{"compound": "β-Al₂TiO₅", "method": "DFT-PBEsol", "remark": "without LO-TO splitting", "ω_max(Γ) [cm⁻¹]": 871}
{"compound": "YZrCu₂Ga₂", "space_group": "No. 187", "method": "PET-MAD-S 1.6 (machine-learned potential)", "VRH shear modulus G [GPa]": 58.48, "Hill-averaged Young's modulus [GPa]": 145.3, "single-crystal elastic constant C11 [GPa]": 185.2, "single-crystal elastic constant C12 [GPa]": 66.31, "single-crystal elastic constant C13 [GPa]": 55.02, "single-crystal elastic constant C33 [GPa]": 135.7}
{"compound": "Lu2RuAgC", "space_group": "P4/mmm", "method": "DFT-PBEsol", "electronic DOS in a window of about ±0.2 eV centered on the Fermi energy [states/eV per atom]": 0.482, "VRH shear modulus G [GPa]": 67.93, "Hill-averaged Young's modulus [GPa]": 173.8, "single-crystal elastic constant C11 [GPa]": 241.8, "single-crystal elastic constant C12 [GPa]": 33.24, "single-crystal elastic constant C13 [GPa]": 64.73}
{"compound": "CdZnPb₂As₄", "space_group": "No. 82", "method": "PET-OMat-S (machine-learned potential)", "wavenumber of the lowest-lying optical phonon at the Brillouin zone centre (negative if imaginary) [cm⁻¹]": 41.76}